DFT results

At the LAK on r2SCAN geometries level, an O atom (bonded to 1 In, 1 Ga and 1 Zn at 1.82 to 2.17 Å) in amorphous InGaZnO4 of low density (5.24 g/cm³) (defect-free, quenched sample 3) (remark: such values missed their lab check; a learned potential made the glass) shows a ¹⁷O C_Q of 4.00 MHz.
At the r2SCAN meta-GGA level, an O atom (bonded to 2 In, 1 Ga and 1 Zn; 2.78 Å from the defect) at an O vacancy holding one H (charge -1; as H on metal; the missing O was bonded to 1 In, 1 Ga and 1 Zn; nearest metals In at 2.2 Å, In at 2.6 Å, Ga at 3.3 Å, Zn at 3.6 Å and Ga at 3.8 Å) in non-crystalline In–Ga–Zn oxide with [In]:[Ga]:[Zn] = 2:1:1 (remark: such values missed their lab check; a learned potential made the glass; it may ionize in a larger cell; metals trap two of the electrons, and in HSE06 such forms are almost never as stable as charge +1; includes a lasting rearrangement of the glass) shows a ¹⁷O C_Q of 3.36 MHz and a η_Q of 0.54.
At the HSE06 on r2SCAN geometries level, an O atom (bonded to 3 In and 1 Zn; 2.67 Å from the defect) at an O vacancy holding one H (charge +1; as H on metal; the missing O was bonded to 3 In and 1 Ga; nearest metals Ga at 1.9 Å, In at 2.2 Å, In at 2.4 Å, In at 2.5 Å and Ga at 3.4 Å) in non-crystalline In–Ga–Zn oxide with [In]:[Ga]:[Zn] = 2:1:2 (remark: such values missed their lab check; a learned potential made the glass) shows a ¹⁷O C_Q of 3.55 MHz.
According to HSE06 on r2SCAN geometries, an O atom (bonded to 1 In and 3 Zn; 3.17 Å from the defect) at an O vacancy (charge 0; the missing O was bonded to 2 In and 2 Zn; nearest metals Zn at 1.6 Å, In at 2.0 Å, Zn at 2.1 Å, In at 2.3 Å and Zn at 3.4 Å) in amorphous ternary oxide containing indium and zinc in a mole ratio of 1 to 1 (remark: such values missed their lab check; a learned potential made the glass; it may ionize in a larger cell) has a ¹⁷O C_Q of -1.88 MHz.
At the LAK on r2SCAN geometries level, an O atom (bonded to 2 Ga and 1 Zn; 2.32 Å from the defect) at interstitial H (charge -1; as a hydroxyl; nearest metals In at 2.7 Å, In at 2.8 Å, In at 2.8 Å, Ga at 2.9 Å and Zn at 3.3 Å) in non-crystalline In–Ga–Zn oxide with [In]:[Ga]:[Zn] = 3:1:2 (remark: such values missed their lab check; a learned potential made the glass; it may ionize in a larger cell; metals trap two of the electrons, and in HSE06 such forms are almost never as stable as charge +1) shows a ¹⁷O C_Q of 4.29 MHz.
According to HSE06 on r2SCAN geometries, an O atom (bonded to 3 In; 3.18 Å from the defect) at interstitial H (charge -1; as H on metal; nearest metals In at 1.7 Å, In at 2.0 Å, In at 3.0 Å, In at 3.1 Å and In at 3.1 Å) in amorphous In2O3 (remark: such values missed their lab check; a learned potential made the glass; usually not the lowest form at this charge; includes a lasting rearrangement of the glass) has a ¹⁷O C_Q of 6.27 MHz.